VRh6Al [P4/mmm], neutral H interstitial, 32-atom cell, from the pure elements; r2SCAN meta-GGA; defect formation energy: 0.00 eV
Br6Tl2Zr [C2/m, #12]; DFT (PBEsol); hole mass (harmonic mean over directions): 1.258 m_e
D019 Fe3Ge [P63/mmc, #194], (10-10) facet, film 13.1 angstroms in thickness; r2SCAN meta-GGA (remark: doubtful: it includes the strain energy of another functional's geometry); surface energy: 1.43 J/m2
BaCaSrFeO6 [I-4]; DFT (PBEsol); volume: 13.7 Å³/atom